Simulation summary

At the rVV10 level, C9H14I6N2O4 [P21] shows a mean electron effective mass of 1.94 m_e.
According to MACE-MPA-0 (machine-learned potential), the calcium lanthanum lead oxide CaLa2PbO6 [R-3] has a shear modulus (Hill average) of 45.15 GPa, a Young's modulus (Hill average) of 114.9 GPa, an elastic constant C11 of 180.7 GPa, an elastic constant C12 of 80.67 GPa, an elastic constant C13 of 37.91 GPa and an elastic constant C33 of 117.2 GPa.